Simulation summary

Q: What does r2SCAN give for BiTi8O7 (Cmmm)?
A: The K0 is 165 GPa.